{"compound": "methylated a-SiO2 representing SiOCH, with surface densities of 2.8 nm⁻² for Si-CH3 and 1.4 nm⁻² for OH", "system": "reaction MeSO3H → O3SMe* + H* (by O-H scission, opening one of the surface's Si-O bonds; MeSO3H = methanesulfonic acid), 1.45 nm² cell", "method": "HSE06-D3(BJ)//r²SCAN+rVV10", "remark": "not checked against measurements; one patch of a glass that a learned potential made; the slab may have a lower form", "reaction energy (from the separated reactants to the adsorbed products) [eV]": 0.33}
{"compound": "conversion of adsorbed N2H4 and adsorbed oxygen into adsorbed NH2NH and adsorbed OH on Mo(321)", "method": "r²SCAN+rVV10//rev-vdW-DF2", "remark": "not checked against measurements", "reaction energy (each species adsorbed separately) [eV]": -0.39}
{"compound": "bond scission of adsorbed RuOF that gives RuO* and F* on ruthenium (0001)", "method": "RPBE//rev-vdW-DF2", "remark": "this method puts whole depositions too far uphill", "reaction energy (each species adsorbed separately) [eV]": 0.38}
{"compound": "the reaction AlClI* → AlI* + Cl* on Al-terminated θ-CuAl2(001)", "method": "rev-vdW-DF2", "remark": "this method puts whole depositions too far uphill", "reaction energy (each species adsorbed separately) [eV]": 0.12}
{"compound": "clean Cu(111)", "system": "reaction SiMe3* → SiMe2* + Me* (further dissociation; following SiMe3(NMe2) → SiMe3* + NMe2*; the grafted Si is bonded to three Cu of the surface), 0.88 nm² cell", "method": "r²SCAN+rVV10", "remark": "not checked against measurements", "reaction energy [eV]": 0.73}
{"compound": "reaction Rh(Cp)* → Rh* + (Cp)* on Rh(111) precovered with 7.9 CO per nm²", "system": "1.01 nm² cell", "method": "optB88-vdW//rev-vdW-DF2", "remark": "this method puts whole depositions too far uphill", "reaction energy (each species adsorbed separately) [eV]": 0.75}
{"compound": "Si(100)-(2×1):H with one H on each dimer atom", "system": "etch step (*Si)2(*SiH)SiF + HF(g) + HF(g) → (*Si)2SiF2 + *SiH2 + HF(g) (HF breaking the Si-Si dimer bond, with a second HF as the proton's relay), 1.18 nm² cell", "method": "ωB97M-V//r²SCAN+rVV10 with a CCSD(T) cluster correction", "remark": "not checked against measurements; other bonds change too", "reaction energy (from the separated reactants to the adsorbed products, before desorption) [eV]": 0.26}
{"compound": "F-terminated Si0.5Ge0.5(100)-(2×1) surface with one F per dimer atom", "system": "etch step F(g) → F (on the site's own Si), with the surface's Ge-Si (the named bond) parted (the first reaction of F• near the Si-Ge dimer bond of (*Ge)2(*GeF)SiF), at a site where one Si atom starts bonded to F at 1.59, Ge at 2.38, Ge at 2.39, Ge at 2.46 Å, 1.22 nm² cell", "method": "r²SCAN+rVV10", "remark": "not checked against measurements; one random arrangement of the alloy", "reaction energy (from the separated reactants to the product) [eV]": -4.49}
{"compound": "bond scission of adsorbed SiHF2 that gives SiHF* and F* on iridium (211)", "method": "optB88-vdW//rev-vdW-DF2", "remark": "not checked against measurements", "reaction energy (each species adsorbed separately) [eV]": 0.42}
{"compound": "CH3N* dissociation to CH3* + N* over the hexagonal MoSi2(10-11) surface with Si termination", "method": "r²SCAN+rVV10//rev-vdW-DF2", "remark": "not checked against measurements", "reaction energy (each species adsorbed separately) [eV]": 0.09}
{"compound": "a-Al2O3 slab with 7.2 surface OH per nm²", "system": "reaction triazole → C2H2N3* + H* (by N-H scission; triazole = 1,2,4-triazole), 1.11 nm² cell", "method": "optB88-vdW//r²SCAN+rVV10", "remark": "not checked against measurements; one patch of a glass that a learned potential made; other bonds change too; the slab has a lower form", "reaction energy (from the separated reactants to the adsorbed products) [eV]": -1.06}
{"compound": "CH3Br* dissociation to CH3* + Br* over ε-TaN(10-11) with N termination", "method": "r²SCAN+rVV10//rev-vdW-DF2", "remark": "not checked against measurements", "reaction energy (each species adsorbed separately) [eV]": -2.66}
{"compound": "β-Si3N4(0001) slab carrying 6.0 OH and 6.0 NH surface groups per nm²", "system": "reaction O-H* + MoO2Cl2 → O-MoO2Cl* + HCl at a full inhibitor layer of (dimethylamino)trimethylsilane (bound by SiMe3(NMe2) + H* → SiC3H9* + C2H7N; 2.0 per nm²), 1.50 nm² cell", "method": "r²SCAN+rVV10", "remark": "not checked against measurements; the slab has a lower form", "reaction energy (from the separated reactants to the separated products) [eV]": 0.45}
{"compound": "the reaction C2H4* + O* → CH2CH* + OH* on Ni(111)", "method": "r²SCAN+rVV10//rev-vdW-DF2", "remark": "not checked against measurements", "reaction energy (each species adsorbed separately) [eV]": 0.08}
{"compound": "Ta(110) whose terrace holds 3.3 Cl atoms per nm²", "system": "etch step *TaCl3 + *Cl → TaCl4(g) (the Ta is an adatom, and takes Cl from the terrace), 1.23 nm² cell", "method": "rev-vdW-DF2//r²SCAN+rVV10", "remark": "not checked against measurements; its electronic state is in doubt", "reaction energy (to the adsorbed products, before desorption) [eV]": 0.86}
{"compound": "the reaction AlH2Cl* → AlH2* + Cl* on Al-terminated Al3Ti(110)", "method": "RPBE//rev-vdW-DF2", "remark": "this method puts whole depositions too far uphill", "reaction energy (each species adsorbed separately) [eV]": 0.34}